Simulation summary

compound & space group & system & functional & remark & E_vac − E_CBM [eV] & lab value \\
\hline
HfSe2 & P63/mmc & sheet, 3 layers & LDA & - & 5.85 & - \\
monoclinic WSSe & #8 & 2D sheet, thickness 1 layer & rev-vdW-DF2 & doubtful & 3.77 & - \\
2H-GaSb & - & (10-10) surface, thickness t = 3.8 Å & GGA-PBE & - & 3.79 & GaSb (zinc blende, F-43m): electron affinity = 4.06 eV \\
Ge2SiN4 & P21/m & (010) surface, 7.6 Å film & HSE06@PBE & - & 4.62 & - \\
trigonal In2PSb & #156 & (11-20) surface, thickness t = 4.4 Å & GGA-PBEsol & - & 3.69 & - \\
GaAlN2 & P-4m2 & (100) surface, 11.0 Å film & LDA & - & 3.92 & - \\
monoclinic Ge2STe & #8 & (010) surface, thickness t = 16.1 Å & GGA-PBEsol & - & 4.11 & - \\
trigonal GaBP2 & #156 & (11-20) surface, thickness t = 5.2 Å & RPBE & - & 5.15 & - \\